First-principles data

We ran r2SCAN on Cu$_4$GaGe (Imma) and found that its lightness (L*) is 82, its CIELAB red-green coordinate a* is 4, its CIELAB b* is 2 and its C* (CIELAB color) is 5. We ran r2SCAN on Ta2MoSi6 (C222) and found that its lightness (L*) is 77, its CIELAB red-green coordinate a* is 1, its CIELAB b* is -2 and its C* (CIELAB color) is 2. When Pt$_2$AuZn$_3$ (P4/mmm) is calculated with r2SCAN, the lightness (L*) is 82, the CIELAB red-green coordinate a* is 6, the CIELAB b* is 11 and the C* (CIELAB color) is 12. When CaLaCu (Cmcm) is calculated with r2SCAN, the lightness (L*) is 81, the CIELAB red-green coordinate a* is -1, the CIELAB b* is 15 and the C* (CIELAB color) is 15.